Calculations on chalcopyrite GaAlN2 with r2SCAN meta-GGA yield an average volume per atom of 11 Å^3/atom.
With r2SCAN meta-GGA, we obtain for a random alloy of Nb5Ge0.75Ga2.25 (space group I4/mcm) an E_form of -0.4 eV per atom.
With DD-RSH-CAM, we obtain for H_i in monoclinic Mg2Te2O7 (space group Cm) an ε(+/-) − Ev of 4.04 eV and an Ec − ε(+/-) of 2.11 eV.
Calculations on neutral Va_N in orthorhombic Ni(NO3)3 (space group Ima2) (Wyck. 4b, frac. coords. 0.25 0.0 0.0, N-rich environment) with r2SCAN+U yield a formation energy without structural relaxation of 7.72 eV and a net magnetic moment change Δμ of 1 μ_B.